DFT results

The reaction [C4H9S]* + Ru(dmpd)2 → dmpd* + [C4H9S]Ru(dmpd) (Ru(dmpd)2 = bis(2,4-dimethylpentadienyl)ruthenium) at a full inhibitor layer of butanethiol (bound by BuSH → C4H9S* + ½ H2; 6.1 per nm²) on Cu (111), bare (lateral cell area 1.48 nm², under 10 Pa of gas) was studied in transition-state theory on r²SCAN+rVV10 (remark: not checked against measurements; a surface atom is drawn up, over an unknown barrier; an inhibitor lifts off the surface, over an unknown barrier; from a constrained structure, not a true saddle; includes a rearrangement of the surface; the final products' energy is unknown; with estimated vibrations), where its log10(r_net / s⁻¹) per site at 150 °C, competing reactions neglected equals -47.3, its log10(r_net / s⁻¹) per site at 250 °C, competing reactions neglected equals -38.4 and its log10(r_net / s⁻¹) per site at 350 °C, competing reactions neglected equals -32.3.

Within transition-state theory on rev-vdW-DF2//r²SCAN+rVV10, the reaction N-H* + HfCl4 → N-HfCl3* + HCl at a full inhibitor layer of butanethiol (bound by BuSH + NH2* → C4H9S* + NH3; 3.8 per nm²), less one molecule per cell, on aminated m-HfO₂(001) slab carrying bridge-bonded NH₂ (3.8 nm⁻²) and bridge-bonded OH (3.8 nm⁻²) (lateral cell area 1.06 nm², under 10 Pa of gas) (remark: not checked against measurements; an unconfirmed saddle; the slab has a lower form; with estimated vibrations) is found to have a log10(r_net / s⁻¹) per site at 150 °C, competing reactions neglected of -11.9, a log10(r_net / s⁻¹) per site at 250 °C, competing reactions neglected of -7.1 and a log10(r_net / s⁻¹) per site at 350 °C, competing reactions neglected of -4.1.

Within transition-state theory on r²SCAN+rVV10, the reaction Hf(MeCp)2Me2 → Hf(MeCp)2Me* + Me* (Hf(MeCp)2Me2 = dimethylbis(methylcyclopentadienyl)hafnium) on TiN(100) (clean surface) (lateral cell area 1.78 nm², under 10 Pa of gas) (remark: this method missed its lab check on sticking probabilities; from a constrained structure, not a true saddle; its electronic state is in doubt; the product can fall back, so it assumes a further step that takes 1 s; with estimated vibrations) is found to have a log10(r_net / s⁻¹) per site at 150 °C, competing reactions neglected of -5.0, a log10(r_net / s⁻¹) per site at 250 °C, competing reactions neglected of -7.0, a log10(r_net / s⁻¹) per site at 350 °C, competing reactions neglected of -8.3 and a log10(r_net / s⁻¹) per site at 450 °C, competing reactions neglected of -9.3.

The reaction [C4H9S]* + HfI4 → I* + [C4H9S]HfI3 at a full inhibitor layer of butanethiol (bound by BuSH → C4H9S* + ½ H2; 6.1 per nm²) on bare W(110) (1.48 nm² cell, gas at 10 Pa) was studied in transition-state theory on optB88-vdW//r²SCAN+rVV10 (remark: not checked against measurements; an inhibitor lifts off the surface, over an unknown barrier; from a constrained structure, not a true saddle; the final products' energy is unknown; with estimated vibrations), where its log10(r_net / s⁻¹) per site at 150 °C, competing reactions neglected equals -43.5, its log10(r_net / s⁻¹) per site at 250 °C, competing reactions neglected equals -35.6 and its log10(r_net / s⁻¹) per site at 350 °C, competing reactions neglected equals -30.2.

Within transition-state theory on r²SCAN+rVV10, the reaction Si-H* + MoO2Cl2 → Si-(MoO2Cl2·H)* on Si(100)-(2×1), with one NH2 and one H on each dimer, and every NH2 on the same side of the row (1.18 nm² cell, gas at 10 Pa) (remark: this method missed its lab check on sticking probabilities; an approximate top, which may be no true saddle; the product can fall back, so it assumes a further step that takes 1 s) is found to have a log10(r_net / s⁻¹) per site at 150 °C, competing reactions neglected of -0.3, a log10(r_net / s⁻¹) per site at 250 °C, competing reactions neglected of -2.9, a log10(r_net / s⁻¹) per site at 350 °C, competing reactions neglected of -4.8 and a log10(r_net / s⁻¹) per site at 450 °C, competing reactions neglected of -6.2.

The reaction O-[C3H9Si]* + NiCp2 → O-Ni(C5H5)* + [C3H9Si]C5H5 (NiCp2 = bis(cyclopentadienyl)nickel) at a full inhibitor layer of (dimethylamino)trimethylsilane (bound by SiMe3(NMe2) + H* → SiC3H9* + C2H7N; 0.7 per nm²) on methyl-functionalized amorphous SiO₂ (model of SiOCH) with 2.8 Si-CH₃/nm² and 1.4 OH/nm² (lateral cell area 1.45 nm², under 10 Pa of gas) was studied in transition-state theory on rev-vdW-DF2//r²SCAN+rVV10 (remark: not checked against measurements; an unconfirmed saddle; its electronic state is in doubt; one patch of a glass that a learned potential made; the separated products may be too high; the slab may have a lower form; with estimated vibrations), where its log10(r_net / s⁻¹) per site at 150 °C, competing reactions neglected equals -26.8, its log10(r_net / s⁻¹) per site at 250 °C, competing reactions neglected equals -21.7 and its log10(r_net / s⁻¹) per site at 350 °C, competing reactions neglected equals -18.2.

The reaction [C6H5S]* + Hf(NMe2)4 → NMe2* + [C6H5S]Hf(NMe2)3* (Hf(NMe2)4 = tetrakis(dimethylamido)hafnium) at a full inhibitor layer of benzenethiol (bound by PhSH → C6H5S* + ½ H2; 1.9 per nm²) on Ru (0001), bare (lateral cell area 1.57 nm², under 10 Pa of gas) was studied in transition-state theory on rev-vdW-DF2//r²SCAN+rVV10 (remark: not checked against measurements; from a constrained structure, not a true saddle; the product can fall back, so it assumes a further step that takes 1 s; with estimated vibrations), where its log10(r_net / s⁻¹) per site at 150 °C, competing reactions neglected equals -20.1, its log10(r_net / s⁻¹) per site at 250 °C, competing reactions neglected equals -20.1 and its log10(r_net / s⁻¹) per site at 350 °C, competing reactions neglected equals -20.1.

Within transition-state theory on r²SCAN+rVV10, the reaction C4H10O3P* + H2O → BuPO3H2 + OH* at a full inhibitor layer of butylphosphonic acid (bound by BuPO3H2 + OH* → PC4H10O3* + H2O; 5.4 per nm²) on a-Al₂O₃ with an OH site density of 7.2 sites/nm² (lateral cell area 1.11 nm², under 10 Pa of gas) (remark: this method missed its lab check on layers' densities and losses; an upper limit; one patch of a glass that a learned potential made; other bonds change too; the loss may only thin the layer; the reference surface relaxed to a lower form; the slab has a lower form) is found to have a log10(r_net / s⁻¹) per site at 150 °C, competing reactions neglected of -9.2, a log10(r_net / s⁻¹) per site at 250 °C, competing reactions neglected of -6.0, a log10(r_net / s⁻¹) per site at 350 °C, competing reactions neglected of -4.7 and a log10(r_net / s⁻¹) per site at 450 °C, competing reactions neglected of -4.0.